Compound, Space group, System, Method, Remark, Result
CH2OH adsorbate on the Ru(0001) slab with a pre-existing adlayer of 1.3 Cp rings/nm², -, 1.59 nm² surface supercell, r2SCAN+rVV10//rev-vdW-DF2, the same calculation in rev-vdW-DF2 missed its lab check on clean surfaces, E_f [CH4(g)/H2O(g)/H2(g) reference] 0.81 eV
4H-SiC, P63mc, "interstitial C next to interstitial F, 4H polytype, charge -2, Cs symmetry, atom: the defect's C, with 1 C and 3 Si as neighbours", r²SCAN, further local modes may be missing, on-site force constant along the stiffest axis (all other atoms fixed) 46.9 eV/Å²; middle eigenvalue of the on-site force-constant matrix with all other atoms held fixed 23.1 eV/Å²; smallest eigenvalue of the on-site force-constant matrix with all other atoms held fixed 14.6 eV/Å²
cubic ordered Ga0.25Al0.75P, P-43m, "Y-on-Ga substitution, ordered structure, atoms exchanged with the bulk elements", rev-vdW-DF2 with HSE06 band edges, not converged with the cell's size; not checked against measurements, E_form (E_F at midgap) -0.25 eV; preferred defect charge q with the electron chemical potential at mid-gap 0.00 e
amorphous ternary oxide containing gallium and zinc in a mole ratio of 1 to 1, -, "O atom (bonded to 3 Ga; 3.65 Å from the defect) at an O vacancy (charge +2; the missing O was bonded to 2 Ga and 1 Zn; nearest metals Ga at 2.0 Å, Ga at 2.4 Å, Zn at 2.7 Å, Ga at 3.5 Å and Ga at 3.7 Å)", HSE06 on r2SCAN geometries, such values missed their lab check; a learned potential made the glass, oxygen-17 quadrupolar coupling C_Q -2.67 MHz
CCO on Ir(100), -, -, rev-vdW-DF2, -, net Bader charge of the adsorbate -0.36 e; work function change upon adsorption at one adsorbate per 1.19 nm² -0.13 eV; upper end of the adsorbate's harmonic vibrational spectrum 2090 cm⁻¹
amorphous SiO2 with a surface OH density of 4.1 nm⁻², -, "etch step (*O)2SiF2 + HCl(g) + NH3(g) → (*O)SiClF2 + *OH + NH3(g) (HCl breaking the Si-O back bond, with NH3 as the proton's relay; once the site has reacted with 1 HF), at the Si atom initially bonded to two F (1.57, 1.58 Å) and two O (1.60, 1.61 Å), 1.61 Å bond cleaved, 1.45 nm² surface cell", rev-vdW-DF2//r2SCAN+rVV10, "r2SCAN+rVV10 missed its lab check on barriers; a higher saddle may lie on the way; a proton is already shared or passed in the adsorbed state; one patch of a glass that a learned potential made; one site of one small amorphous model; the saddle covers only a later part of the step; the surface is metastable, as it has a lower form", "forward barrier from the adsorbed state 1.35 eV; largest forward energy span between any two states of the reaction profile, including desorption 1.93 eV"
zinc blende indium monophosphide, F-43m, "In-on-P antisite, overall spin moment 3 μB when the defect charge is +1, 2 μB when it is 0", HSE, such values missed their lab check, PL band width W(0 K) for electron capture by the +1 state 0.16 eV; FWHM at 0 K of the luminescence from hole capture by a centre of charge 0 0.15 eV
β-Si3N4, P63/m, "Al on Si's site next to Hf on Si's site, charge 0, spin 1/2, about Cs symmetry, nucleus: Al with 4 N at 1.79 to 1.86 Å, part of the defect, 1.86 Å from the atom with the most spin", PBEsol on HSE06 geometries, the isotropic part lacks core polarization, a_iso(²⁷Al) -14.0 MHz; b(²⁷Al) = (A_∥ − A_iso)/2 0.46 MHz
dissociation of adsorbed SiHF3 into adsorbed SiF3 and H on Pt(111), -, -, harmonic transition-state theory on optB88-vdW//rev-vdW-DF2, "the same calculation in rev-vdW-DF2 missed its lab check on barriers; the path may rise further; it probably has a faster way to split; only an estimate, as no saddle converged", "lg(k_fwd/s⁻¹) at 200 °C 7.6; lg(k_fwd/s⁻¹) at 300 °C 8.3; lg(k_fwd/s⁻¹) at 400 °C 8.8; 300 °C reverse rate constant per site at unit coverages, log10(k/s⁻¹) -3.1; reactive sticking coefficient at 300 °C (log10) -4.4"
monoclinic hafnium dioxide, P21/c, "Er-on-Hf substitution, defect charge -1, conc. 1E20 cm-3, w/o free-carrier scattering, directional avg.", r2SCAN + T-matrix and Boltzmann transport, this method missed its lab check on dopants that give free carriers; the host's anharmonic force constants fit less well than usual, phonon thermal conductivity at 300 K with the defect's mass mismatch but unchanged force constants 13.0 W/mK
wurtzite-structured AlN(0001) thin film with ruthenium (0001) top and bottom electrodes shorted together, -, "8 cation planes thick, hcp Ru strained to fit the film, abrupt single-domain model, with 1/3 N removed for each outermost cation at its top interface, polarized toward the top interface", LDA on r2SCAN+rVV10 geometries, the same calculation in HSE06 missed its lab check; a band edge may be pinned at the Fermi level, electron barrier Φ_e at the interface with negative bound polarization charge 2.53 eV; electron SBH at the interface on the head side of the polarization vector 0.23 eV; p-type Schottky barrier with polarisation pointing away from the interface 1.71 eV; depth of the valence-band maximum below the electrode Fermi level (P toward the interface) 4.01 eV
hexagonal pentatitanium trisilicide, P63/mcm, "solute Ir atoms, rich limits from the elemental reference phases or the onset of spontaneous vacancy formation, neglecting secondary compound phases", r²SCAN, not checked against measurements; this route is in doubt, "Q_int (equilibrium, Ti-rich, from the most stable site) 2.33 eV; Q_int (equilibrium, Si-rich, from the most stable site) 2.27 eV"
SiO2 on the polar faces of 4H-SiC (model 4), -, C atom (bonded to 1 H at 1.08 Å and 3 C at 1.62 to 1.66 Å; 1.2 Å from the defect's centre; 0.9 Å into the 4H-SiC from the interface at the Si face (0001) of 4H-SiC) at a regular C-C bond with added 2 F (charge -2; 0.2 Å into the amorphous SiO2 from the interface at the Si face (0001) of 4H-SiC) in a stack, PBEsol ΔSCF on HSE06 geometries, atoms' shifts narrowly missed their lab check; one small model of the interface; the passivant doesn't stay bonded at the defect, "C 1s chemical shift relative to the same atom in the absence of the defect -1.26 eV; initial-state contribution to the C 1s core-level shift relative to the same atom without the defect -1.26 eV; C 1s chemical shift due to final-state effects, relative to the same atom in the defect-free system 0.00 eV"
"loss of one H atom from adsorbed CH2CNH to the Co/Si-terminated CoSi2(110) surface, leaving CH2CN* and H*", -, -, r2SCAN+rVV10//rev-vdW-DF2, not checked against measurements, reaction energy with each species adsorbed separately 0.58 eV
the reactant complex of the gas-phase ligand exchange InH(CH3)2 + AlH3 → InH2(CH3) + AlH2(CH3), -, singlet, ωB97X-D3(BJ), -, d(In–C) for the bond broken by the reaction 2.13 Å; In–C Mayer BO (bond cleaved in the reaction) 1.07; d(Al–H) for the bond broken by the reaction 1.72 Å; Al–H Mayer BO (bond cleaved in the reaction) 0.60; In-H bond distance (bond that forms during the reaction) 1.97 Å; Mayer bond order for the indium–hydrogen bond established in the course of the reaction 0.34
a single Ti adatom on bare β-Mo2N(001), -, -, transition-state theory on r2SCAN+rVV10 with rev-vdW-DF2's prefactor, this method missed its lab check on barriers; the slab's magnetism may be an artefact, single-path hopping rate in the most favourable direction at 25 °C 26 s⁻¹; single-path hopping rate in the most favourable direction at 100 °C 4700 s⁻¹; single-path hopping rate in the most favourable direction at 250 °C 1.7e+06 s⁻¹; single-path hopping rate in the most favourable direction at 400 °C 4.5e+07 s⁻¹
amorphous In-Ga-Zn-O (In:Ga:Zn = 10:1:1), -, "In atom (bonded to 6 O at 2.14 to 2.33 Å), defect-free, melt-quenched sample 5", LAK on r2SCAN geometries, "such values missed their lab check, which had only other elements; a learned potential made the glass", indium-115 quadrupolar coupling C_Q -136 MHz
diamond-cubic germanium, Fd-3m, "Sb–B complex (Sb_Ge–B_Ge), ground-state structure at each charge state q", HSE, -, "ΔE_f (q = 0) at a hydrostatic volume change ΔV/V_0 = -1.5% -81 meV; ΔE_f (q = 0) at a hydrostatic volume change ΔV/V_0 = +1.5% 78 meV; change in defect formation energy at -2% biaxial strain in the (001) plane, most favorable orientation, charge state 0 -143 meV; change in defect formation energy at +2% biaxial strain in the (001) plane, most favorable orientation, charge state 0 133 meV; formation enthalpy change of the defect in charge state 0 with uniaxial loading along [110] to -1% strain, preferred orientation -38 meV; formation enthalpy change of the defect in charge state 0 with uniaxial loading along [110] to +1% strain, preferred orientation 29 meV"
2H-molybdenum(IV) sulfide, -, Zn at an interstitial site, DD-RSH-CAM, a lower state may be missing; this method missed its lab check on levels, "no-phonon line energy for electron trapping by the defect in charge state +2 0.81 eV; Franck-Condon shift d_FC for capture of an electron by a center of charge +2 0.03 eV; E_em (radiative e⁻ capture, initial charge +2) 0.78 eV; PL band width W(300 K) for electron capture by the +2 state 0.10 eV"
amorphous In-Ga oxide (In:Ga = 1:1), -, "Ga atom (neighbours O at 1.85, 1.85 and 1.92 Å; H at 1.54 Å; nearest metal In at 3.04 Å; 1.54 Å from the defect) at interstitial H (charge -1; as H on metal; nearest metals Ga at 1.5 Å, Ga at 2.6 Å, Ga at 2.9 Å, In at 2.9 Å and Ga at 3.0 Å)", r2SCAN ΔSCF, "not checked against measurements; a learned potential made the glass; usually not the lowest form at this charge; includes a lasting rearrangement of the glass; without the cell's charged background, about 0.2 eV higher per unit of positive charge", core-electron binding energy shift ΔCEBE of Ga 2p from the Ga mean in the defect-free film -0.41 eV
amorphous ternary oxide containing gallium and zinc in a mole ratio of 1 to 5, -, "Ga atom (neighbours O at 1.84, 1.89 and 1.91 Å; nearest metal Ga at 2.76 Å; 1.7 Å from the defect) with the most spin in its sphere at an O vacancy (charge +1; the missing O was bonded to 1 Ga and 3 Zn; nearest metals Ga at 1.7 Å, Zn at 2.0 Å, Zn at 2.6 Å, Zn at 2.8 Å and Ga at 3.2 Å)", HSE06 on r2SCAN geometries, a learned potential made the glass; this form is never the stable one in HSE06, s-orbital spin population in the atom's PAW sphere 0.111 electrons; p spin population ρ_p inside the atom's PAW sphere 0.122 electrons; on-site d spin population (PAW sphere) 0.008 electrons
transition structure for the gas-phase insertion reaction between GeH4 and SiF2 to give GeH3SiHF2, -, along the singlet reaction coordinate, ωB97X-D3(BJ), -, length of the breaking Ge–H bond 1.84 Å; Mayer bond order (MBO) of the Ge–H bond being broken 0.37; Ge-Si distance (forming bond) 2.44 Å; Mayer bond index for the forming Ge-Si bond 0.80; Si-H distance (forming bond) 1.74 Å; Mayer bond index for the forming Si-H bond 0.55
amorphous ternary oxide containing indium and gallium in a mole ratio of 1 to 5, -, "O atom (bonded to 3 Ga; 3.28 Å from the defect) at an O vacancy (charge 0; the missing O was bonded to 1 In and 2 Ga; nearest metals In at 1.8 Å, Ga at 1.8 Å, Ga at 3.0 Å, Ga at 3.1 Å and Ga at 3.5 Å)", r²SCAN, not checked against measurements; a learned potential made the glass; with the core hole its sign may differ, "O 1s binding energy shift without final-state effects, relative to the O average in the defect-free film 0.01 eV; O 1s binding energy shift in the initial-state approximation, relative to the same atom without the defect -0.05 eV"
"vacancy-compensated Ba-doped Pca2₁ Hf0.5Zr0.5O2, Ba on 6.25% of cation sites and vacancies on 3.12% of O sites", -, "biaxially strained (-2%) (111) film, single Hf15Zr15Ba2O62 SQS, coherent polarization reversal, O-crossing path through Pbcm (cation planes traversed)", r2SCAN+rVV10, -, mean anion displacement relative to the cations 0.602 Å; path-averaged dynamical charge of the anion -2.05 e